Computed values

Formula	Space group	System	Functional	Remark	Result	experimental value
CoOs4Hf5	P4/mmm	(001) in-plane biaxial strain of -3%	r2SCAN meta-GGA	doubtful	electron spin polarization in an energy window around EF 35.91 %	-
CoMo5Nb2	Pmmm	-	HSE06 hybrid DFT	-	E_f -0.07 eV/atom	-
carbon diselenide (CSe2)	Pa-3	at a pressure of 0.5 GPa	DFT-LDA	-	atomic volume 24.6 Å³/atom	-
Ta8V3CrIr4	Pm-3m	-	PET-OMat-S (machine-learned potential)	-	bulk modulus B 240 GPa	-
Co4RhNiAl6	Imm2	+1% uniaxial strain along [001], other dimensions held	r2SCAN meta-GGA	-	calculated electronic band gap 0.00 eV	-
NpSi	P21/m	+3% biaxial strain in the (100) plane	MS-B86bl	-	DOS within ~0.4 eV of EF 2.179 states/eV per atom; maximum local spin moment 3.770 μB	-
AlCuF6	P-3	-2.4% equibiaxial strain in (0001), other strain components zero	DFT (PBEsol)	doubtful	net magnetization 0.08 μB per atom	-
Sb2SO6	Ccce	-	HSE06 hybrid DFT	-	strong-absorption onset (α = 10 μm⁻¹) 4.100 eV; reflectivity R(λ = 589 nm) 14.41 %; 589 nm refractive index 2.224; k at 589 nm 0.000; 193 nm refractive index 2.442; k at 193 nm 1.176	-
Zr3Ti3C2N4	Pmm2	+2.4% uniaxial strain along [010]	rVV10	-	DOS within ~0.4 eV of EF 0.361 states/eV per atom	-
Cu3GeS4	Pmn21	-	r2SCAN meta-GGA	-	calculated electronic band gap 0.00 eV	-
BaAg2Si	P63/mmc	-	PET-MAD-S 1.6 (machine-learned potential)	-	E_f -0.18 eV/atom	-
AlGa5N6	Pmm2	-	DFT-LDA	doubtful: it includes the strain energy of another functional's geometry	E_f -0.87 eV/atom	-
Al5Ru6P	Immm	-	DFT (PBEsol)	-	bulk modulus B 230 GPa	-
Al4CoHf2	Cm	using the Ti2CoAl4 cell parameters	r2SCAN+rVV10	-	DOS within ~0.2 eV of EF 0.583 states/eV per atom	-
HfAg3NaTe4	P-43m	+2.4% uniaxial deformation along [001], cell otherwise fixed	r2SCAN meta-GGA	-	conduction-band effective mass 0.80 m_e	-
B5PAs3Sb	R3m	-	GFN1-xTB (tight binding)	-	hole effective mass (harmonic mean over directions) 0.206 m_e	-
Cu2DySi2	I4/mmm	+2% uniaxial deformation along [001], cell otherwise fixed	DFT (PBEsol)	doubtful: the run may have ended in a false, metastable or unconverged electronic or spin state	DOS within ~0.2 eV of EF 1.877 states/eV per atom; electron spin polarization in an energy window around EF -86.21 %; maximum local spin moment 4.664 μB; E_strain 18.34 meV per atom	unstrained Cu2DySi2 (I4/mmm): ordered moment = 8.3 μB (for Dy)
3R delafossite CuYO2	-	-	B3LYP	-	calculated electronic band gap 4.55 eV	CuYO2 (phase not stated): optical gap = 3.5 eV
CaNiN	P4/mmm	-	r2SCAN meta-GGA	-	unit-cell parameter a 3.566 angstrom; c-axis length 3.512 angstrom; theoretical density 4.192 g/cm³; ⟨dNN⟩ 2.011 angstrom; minimum first-shell distance around Ca 2.522 angstrom; longest Ca bond length in the first coordination shell 2.522 angstrom	-
Ag2Pd3	P4/mmm	(001) in-plane biaxial strain of -1%	EAM (force field)	-	E_strain 1.275 meV per atom; average in-plane stress (tensile positive) -1.371 GPa	-
InB4P3Sb2	R3m	on the lattice of InB4P3As2	r2SCAN+rVV10	-	⟨dNN⟩ 2.068 angstrom; Sb-site bond distance averaged over the first neighbor shell 2.141 angstrom	-
SnBa3O4	Pmm2	-	SevenNet-0 (machine-learned potential)	doubtful: it relaxed to a cell whose proportions differ from the given one's by over 8%; without LO-TO splitting	highest Γ-point phonon frequency 335 1/cm	-
Ti2Si2O7	C2/m	-	MVS	-	net magnetization 0.18 μB per atom	-
InIrLi2	I4/mmm	-	PET-OMat-S (machine-learned potential)	-	c44 29.16 GPa; Voigt-Reuss-Hill Poisson ratio ν_VRH 0.366	-
Ag3W5	Cmm2	-	r2SCAN meta-GGA	-	DOS within ~0.2 eV of EF 0.555 states/eV per atom	-
W2TiTa	P42/mmc	-	M11-L	-	DOS within ~0.4 eV of EF 1.178 states/eV per atom	-
PbNa2Br4	C2/m	-	rev-vdW-DF2	doubtful: it includes the strain energy of another functional's geometry	E_f -1.44 eV/atom	-
RhCo2Pt2Al5	P4/mmm	-	optB88-vdW	-	E_f -0.83 eV/atom	-
Sr2Mg2SiSn	P21/m	-	HSE06 hybrid DFT	doubtful: it includes the strain energy of another functional's geometry	E_f -0.52 eV/atom	-
KRbU2O6	Fm-3m	+1% uniaxial strain along [111]	HSE06 hybrid DFT	-	net magnetization 0.20 μB per atom	-
AlNb2	I4/mmm	using the Nb2In cell parameters	PET-OMAD-S (machine-learned potential)	-	bulk modulus B 96 GPa	-
AgNi4Se8	F-43m	+1.6% strain applied along the [111] axis	r2SCAN+rVV10	-	DOS within ~0.4 eV of EF 0.542 states/eV per atom; E_strain 0.982 meV per atom; stress along the uniaxial loading direction (positive for tension) 1.029 GPa	-